Computed values

La on Al's site next to interstitial O in alpha-Al2O3 in R-3c (charge +1, spin 1/2, about C1 symmetry, nucleus: O with 1 O at 1.32 Å, 2 Al at 1.89 to 2.09 Å and 1 La at 2.61 Å, 1.32 Å from the atom with the most spin) was studied in DD-PBE0 on HSE06 geometries, where its isotropic ¹⁷O hyperfine constant A_iso equals -30.8 MHz, its ¹⁷O dipolar hyperfine coupling T (A∥ = a_iso + 2T) equals -58.4 MHz, its quadrupolar coupling constant χ of oxygen-17 equals -14.8 MHz and its local spin population from Voronoi analysis equals 0.300 electrons.
Within r²SCAN on HSE06 geometries, F incorporated on the O sublattice complexed with Lu incorporated on the Hf sublattice in monoclinic HfO2 (charge -1, spin 1/2, on the O site with 3 Hf at a mean 2.08 Å, about C1 symmetry, nucleus: O with 4 Hf at 2.12 to 2.29 Å, 2.13 Å from the atom with the most spin) (remark: in a test radical the isotropic part was over 25% off the all-electron value) is found to have an isotropic ¹⁷O hyperfine constant A_iso of -9.61 MHz and a ¹⁷O dipolar hyperfine coupling T (A∥ = a_iso + 2T) of -6.96 MHz.
Si incorporated on the Zr sublattice complexed with a vacant O site in monoclinic O2Zr in P21/c, #14 (charge +1, spin 1/2, on the O site with 3 Zr at a mean 2.09 Å, about C1 symmetry, nucleus: O with 1 Si at 1.70 Å and 3 Zr at 2.22 to 2.64 Å, 3.85 Å from the atom with the most spin) was studied in r²SCAN on HSE06 geometries (remark: this charge is never the stable one; in a test radical the isotropic part was over 25% off the all-electron value), where its isotropic ¹⁷O hyperfine constant A_iso equals -12.4 MHz and its ¹⁷O dipolar hyperfine coupling T (A∥ = a_iso + 2T) equals -3.73 MHz.
Within r²SCAN on HSE06 geometries, Y incorporated on the Hf sublattice in HfO4Zr in Pc, #7 (polar orthorhombic phase, Hf and Zr in alternate (001) planes, charge +1, spin 1, about C1 symmetry, nucleus: O with 2 Hf at 2.14 to 2.20 Å, 1 Zr at 2.32 Å and 1 O at 2.36 Å, with the most spin) (remark: a lower, rearranged state exists; the defect's images may have set the spin's place; in a test radical the isotropic part was over 25% off the all-electron value) is found to have an isotropic ¹⁷O hyperfine constant A_iso of -40.6 MHz and a ¹⁷O dipolar hyperfine coupling T (A∥ = a_iso + 2T) of -43.7 MHz.